Compound	Space group	Case	Functional	Result
Br3 K2 Tl1(010) surface	Immm	13.1 Å film	r2SCAN meta-GGA	VBM depth below vacuum 5.80 eV
Ni1 Sc1 Ti1	Pnma	-	HSE06 hybrid DFT	N(E) within ~0.4 eV of E$_{F}$ 0.465 states/eV per atom